[ωB97M-V/SMD//B3LYP-D4 with no outer waters] neutral complex [Pt(C3H2O4)(OH)2(H2O)2] in water, octahedral, singlet, ligand bound by 2 carboxyl O; ligand, in any protonation state: malonate: WBI_min(Pt–O_carboxyl) = 0.37, largest Wiberg bond index between Pt and a carboxyl O of the ligand = 0.51, lowest Pt–OH Wiberg bond index = 0.54, maximum Pt–OH Wiberg bond index = 0.63, Pt–Ow Wiberg bond index (min) = 0.27, largest Pt–water Wiberg bond order = 0.33